DFT results

| Crystal | Space group | Theory | Complexity factor (p-type, 10²⁰ carriers/cm³, 300 K) |
|---|---|---|---|
| ZnPo | F-43m, No. 216 | Boltzmann transport at a constant relaxation time (r2SCAN's bands fitted to HSE06's, with spin-orbit coupling) | 1.3 |